| Compound | Symmetry | Method | Mean atomic volume [Å3/atom] |
|---|---|---|---|
| La₂Pd₂Cd | P4/mbm, #127 | PBEsol | 23.7 |